DFT results

When polar orthorhombic (Pca21) Hf0.5Zr0.5O2 with Er on 6.25% of the cation sites and compensating vacancies on 1.56% of the O sites (stress-free, one quasi-random Hf15Zr15Er2O63 cell, uniform polarization reversal with oxygen crossing the cation planes, through Pbcm) is calculated with HSE06 on r2SCAN+rVV10 geometries (remark: 4f levels left out), the computed band gap Eg (at the transition state) is 4.82 eV.

When Sn:Hf0.5Zr0.5O2 in the antipolar Pbca phase, 6.25 cation% Sn (σ = 0, single SQS configuration, Hf15Zr15Sn2O64) is calculated with DFT-LDA (remark: not checked against measurements), the computed band gap Eg (counting any defect levels) is 3.77 eV.

When wurtzite-type AlN with magnesium substituted on 25% and tantalum on 12.5% of the cation sites (film orientation (0001), -2% biaxial strain, Al30Mg12Ta6N48 simulation cell, one quasi-random structure) is calculated with r2SCAN meta-GGA (remark: the same calculation in HSE06 missed its lab check), the computed band gap Eg (counting any defect levels) is 1.81 eV.

We ran r2SCAN+rVV10 on the Ruddlesden-Popper phase Sr2TiO4 with 2 Sn substituted for Ti in a cell of 4 formula units (lowest arrangement found, stress-free, space group Cmmm) (remark: not checked against measurements; its symmetry isn't settled) and found that its computed band gap Eg is 3.68 eV.